Simulation summary

Crystal & Symmetry & Case & Theory & Result \\
\hline
niobium diselenide & P63mc & +1% uniaxial strain along [11-20] & LDA & electronic density of states near the Fermi level (within about 0.4 eV) 0.747 states/eV per atom \\
Cs2AgBr7 (cesium silver bromide) & I4/mmm & - & r2SCAN & volume per atom 37.0 Å³ per atom \\